| compound | symmetry | system | method | result |
|---|---|---|---|---|
| gallium(III) nitride | - | start: r²SCAN, carriers: holes | G0W0@r²SCAN, with spin-orbit coupling where it matters, at 300 K | valence-band density of states mass from G₀W₀ 2.21 mₑ |
| Zn2Cu15La2 | R-3m | - | r²SCAN | volume per atom 14.2 A^3/atom |